amorphous gallium zinc oxide with an atomic Ga:Zn ratio of 1:5, Zn atom (neighbours O at 1.88, 1.89 and 1.94 Å; nearest metal Zn at 2.80 Å; 2.35 Å from the defect) at an O vacancy (charge +2; the missing O was bonded to 1 Ga and 3 Zn; nearest metals Zn at 1.8 Å, Zn at 2.1 Å, Zn at 2.3 Å, Ga at 2.5 Å and Zn at 3.2 Å) by HSE06 on r2SCAN geometries (remark: such values missed their lab check; a learned potential made the glass) => quadrupole coupling C_Q of ⁶⁷Zn 53.6 MHz, field-gradient asymmetry η 0.37